Computed values

formula; space group; system; theory; remark; result
baddeleyite-type hafnium dioxide; -; defect pair of S incorporated on the O sublattice and Ba incorporated on the Hf sublattice, charge 0, on the O site with 3 Hf at 2.04 to 2.14 Å, atom: S with 1 O at 1.68 Å, 5 Hf at 2.42 to 3.24 Å and 1 Ba at 2.74 Å, part of the defect; r2SCAN ΔSCF; such values missed their lab check, which had only other elements; "S 2p binding energy minus that of sulfur substituting for oxygen in charge state 0 2.80 eV; initial-state S 2p binding-energy shift with respect to the S_O defect with charge 0 2.74 eV; final-state component of the S 2p CLS (vs. S_O with q = 0) 0.06 eV"
C; Fd-3m; S on C's site next to a vacancy of C, charge -2, atom: S with 6 C at 2.00 Å, part of the defect; r2SCAN ΔSCF; "such values missed their lab check, which had only other elements; one k-point can split like atoms by about 0.3 eV"; "S 2p binding energy minus that of sulfur substituting for carbon in charge state +2 -7.92 eV; initial-state S 2p binding-energy shift with respect to the S_C defect with charge +2 -7.71 eV; final-state component of the S 2p CLS (vs. S_C with q = +2) -0.21 eV"
aluminium nitride (AlN); -; defect pair of S incorporated on the N sublattice and Ga incorporated on the Al sublattice, charge +1, atom: S with 3 Al at 2.20 to 2.26 Å and 1 Ga at 2.23 Å, part of the defect; PBEsol ΔSCF on r2SCAN geometries; such values missed their lab check, which had only other elements; S 2p binding energy minus that of sulfur substituting for nitrogen in charge state +1 0.00 eV
zincblende zinc(II) sulfide; -; defect pair of Al incorporated on the Zn sublattice and Ag incorporated on the Zn sublattice, charge 0, atom: S with 1 Al at 2.23 Å, 2 Zn at 2.34 Å and 1 Ag at 2.51 Å, 2.2 Å from the defect; r2SCAN ΔSCF; such values missed their lab check, which had only other elements; "S 2p core-level shift (CLS) referenced to the ideal bulk crystal 0.04 eV; S 2p initial-state CLS vs. defect-free bulk -0.04 eV; final-state relaxation contribution to the S 2p BE shift from the perfect-lattice value 0.08 eV"